DFT results

defect chalcopyrite zinc indium telluride, for T = 300 K / r2SCAN+rVV10 / median MFP of heat-carrying phonons 67 nm / thermal-conductivity-weighted median phonon group velocity 1.5 km/s / median lifetime of heat-carrying phonons 42 ps
C8H8CoN4O2S2 (#14) / r2SCAN+rVV10 (remark: without LO-TO splitting) / maximum zone-center phonon frequency (no LO-TO splitting) 3219 1/cm
indium sesquioxide (In2O3) (#60), for T = 600 K / r2SCAN / median MFP of heat-carrying phonons 37 nm / thermal-conductivity-weighted median phonon group velocity 3.0 km/s / median lifetime of heat-carrying phonons 11 ps
Ag2HgSiS4 (#31), hole transport / HSE06 + SOC / (S²σ/τ)_max at T = 300 K subject to abs(S) ≥ 100 μV/K 4.8 ×10¹⁰ W/(m K² s)